DFT results

formula, case, method, remark, result
amorphous HfO2 with 6.7 OH/nm², "reaction OH* + HexSH → C6H13S* + H2O (HexSH = hexanethiol), 1.19 nm² surface unit cell", ωB97M-V//r2SCAN+rVV10, not checked against measurements; one patch of a glass that a learned potential made, "reaction energy with the products still adsorbed, referenced to the separated reactants -1.34 eV; overall reaction energy, separated reactants to separated products -0.45 eV; by-product desorption energy 0.89 eV"
CHCHCHCHC(ads) → CHCHCHC(ads) + CH(ads) on Rh(111), -, harmonic transition-state theory on rev-vdW-DF2, this method missed its lab check on barriers, "log₁₀ of the forward rate constant kf (s⁻¹) at 200 °C 1.6; log₁₀ of the forward rate constant kf (s⁻¹) at 300 °C 3.7; log₁₀ of the forward rate constant kf (s⁻¹) at 400 °C 5.1; log10(k_rev/s⁻¹) at 300 °C, per site at unit coverages 3.1"
lone zirconium adatom on suspended monolayer graphene with a subnanometre one-ring pore (six C atoms removed) whose 6 edge atoms are each capped by one fluorine atom, -, HSE06+rVV10 on r2SCAN+rVV10 geometries, not checked against measurements; a trap on the path costs more to leave, activation energy for penetration of the sheet from the site where it lands 0.60 eV
"ZrO2:Ca (Pca2₁, 3.12% cation-site substitution, 1.56% of O sites vacant for charge balance)", "epitaxial constraint: polar phase (001), biaxial strain 0%, orientation of lowest energy for this phase, 1 SQS, Zr31CaO63", HSE06 on r2SCAN+rVV10 geometries, not checked against measurements, "highest occupied state relative to that of the polar Pca2_1 film (anion alignment) 0.00 eV; CBM position referenced to the CBM of the polar Pca21 film, using anion alignment 0.00 eV"
clean W(110) vs. a-Si3N4 bearing 4.3 NH2/nm² and 4.3 NH/nm², "initial uptake of tetrakis(tert-butoxo)hafnium after the inhibitor (dimethylamino)trimethylsilane (100 Pa; a layer with a one-molecule gap in each cell wherever it stays), under 10 Pa of precursor", transition-state theory on r2SCAN+rVV10 (no better than guessing on published processes), "this method missed its lab check on sticking probabilities; first steps on ideal surfaces, not a film's selectivity; one patch of a glass that a learned potential made; the slab has a lower form; this approach missed its lab check on selectivity; uptake on W(110) is rough", log10 uptake rate on W(110) minus log10 uptake rate on Si3N4 at 150 °C -1.3; log10 uptake rate on W(110) minus log10 uptake rate on Si3N4 at 250 °C -1.9; log10 uptake rate on W(110) minus log10 uptake rate on Si3N4 at 350 °C -1.6
Ir(111) surface with a 1/4 ML (2×2) oxygen overlayer in fcc hollow sites, "Si atom (in Cl3Si; bonded to 3 Cl, and to O of the surface) of reacted SiCl4 (split into Cl3Si (on Ir and O) and Cl (on Ir)), areal coverage of 0.98 per square nanometer", r2SCAN ΔSCF on r2SCAN+rVV10 geometries, "its lab check passed, but had no case like this; other products may be lower", binding energy Eb of the silicon 2p3/2 level with respect to the Fermi energy after calibration to one experimental line 102.15 eV
amorphous SiO2 with 4.1 OH/nm², "reaction WF6 → WF5* + F* at a full inhibitor layer of bis(dimethylamino)dimethylsilane (bound by SiMe2(NMe2)2 + H* → SiC4H12N* + C2H7N; 2.1 per nm²), less one molecule per cell,, 1.45 nm² surface unit cell", r2SCAN+rVV10, one patch of a glass that a learned potential made; the reference layer relaxed to a lower form; the slab has a lower form, length of the reacting W–O bond in the transition-state structure 1.93 angstrom; length of the reacting F–Si bond in the transition-state structure 1.68 angstrom; length of the reacting W–F bond in the transition-state structure 2.26 angstrom; length of the reacting O–Si bond in the transition-state structure 2.35 angstrom
cubic gallium arsenide, "nitrogen-vacancy pair (N_As–Va_As), charge 0, spin 1/2, about C1 symmetry, nucleus: As with 4 Ga at 2.43 to 2.56 Å, 2.56 Å from the atom with the most spin", PBEsol on HSE06 geometries, this charge is never the stable one, arsenic-75 quadrupolar coupling constant CQ 26.7 MHz; local spin population from Voronoi analysis 0.065 electrons